low-density amorphous InGaZnO₄ (5.53 g/cm³), In atom (bonded to 6 O at 2.10 to 2.28 Å), defect-free, melt-quenched sample 8
functional: HSE06 on r2SCAN geometries
remark: such values missed their lab check, which had only other elements; a learned potential made the glass
nuclear quadrupole interaction constant C_Q(¹¹⁵In): -137 MHz